We ran RS-DDH+SOC on tetragonal Ba3Lu2Se6 [I4/mmm] and found that its calculated energy gap is 2.31 eV.

We ran PBEsol on orthorhombic Al6CoIr2Nb2Ti [Cmmm] and found that its atomic volume is 14.4 Å³ per atom.